Computed values

tetragonal Sc$_2$Rh$_5$CuSi$_2$ [P4/mbm, no. 127]; r2SCAN; average volume per atom 14.7 Å^3/atom
Y5Ru2Au [I4/mcm]; r2SCAN; free-carrier plasma frequency 2.26 eV; RMS Fermi velocity 2.53 ×10⁵ m/s; ρλ 26.4 ×10⁻¹⁶ Ω m²; minimum plasma frequency 1.86 eV; maximum plasma frequency 2.44 eV; resistivity–mean free path product along the best axis 23.5 ×10⁻¹⁶ Ω m²
monoclinic K$_2$Ag$_2$PaSe$_4$ [C2/m, no. 12]; r2SCAN+rVV10; distance to the convex hull 0.0 meV per atom; crystal binding energy relative to isolated atoms 4.05 eV per atom; volumetric mass density 5.81 g/cm3; E$_{form}$ (SOC) -1.175 eV per atom
orthorhombic Fr$_3$VCl$_6$·4H$_2$O [Immm, no. 71]; HSE06; magnitude of the largest V magnetic moment within atomic spheres 1.55 Bohr magnetons
tetragonal Cs$_2$GaBr$_5$ [I4mm, no. 107]; r2SCAN+rVV10; average Bader volume of Cs 38.3 Å3; average Bader volume of Ga 12.1 Å3; average Bader volume of Br 38.6 Å3
rhombohedral Cs$_2$Rb$_2$BeSb$_2$ [R$\bar{3}$m, no. 166]; r2SCAN+rVV10; electron DOS mass m$_{de}$ 0.36 m₀; N$_c$ at room temperature 5.3e+18 cm⁻³; gap to the next-higher conduction band 0.81 eV; effective mass of holes 3.2 m₀; hole density-of-states effective mass 7.6 m₀; effective DOS N$_v$ (T = 300 K) 5.3e+20 cm⁻³
Pt2Zn3In2 [P63/mmc]; r2SCAN; free-carrier plasma frequency 6.26 eV; RMS Fermi velocity 8.71 ×10⁵ m/s; ρλ 11.7 ×10⁻¹⁶ Ω m²; minimum plasma frequency 5.73 eV; maximum plasma frequency 6.51 eV; resistivity–mean free path product along the best axis 11.0 ×10⁻¹⁶ Ω m²
monoclinic CsCoPO$_4$ [P2$_1$/c, no. 14]; r2SCAN+U; magnetization M 0.11 μ_B/atom